Calculated properties

- WReS3Te (P21/m), two-dimensional (2D) nanosheet, 3-layer slab: rVV10 (remark: doubtful) E_vac − E_F 4.8 eV
- MoSiC2 (P-4m2), aluminum replacing molybdenum, substitution level 1/8: GGA-PBEsol density of electronic states g(E) within roughly 0.4 eV on either side of the Fermi level 0.590 states/eV per atom